Calculated properties

formula; case; method; remark; mean size of the quadrupole coupling C_Q of ¹¹⁵In (over all) [MHz]; mean size of the quadrupole coupling C_Q of ¹¹⁵In (over the 4 bonded to 5 O) [MHz]; mean size of the quadrupole coupling C_Q of ¹¹⁵In (over the 20 bonded to 6 O) [MHz]
amorphous InGaZnO4 (cooled at 3 K/ps); 24 In atoms, defect-free, quenched sample 4; LAK on r2SCAN geometries; "such values missed their lab check, which had only other elements; a learned potential made the glass"; 213; 247; 206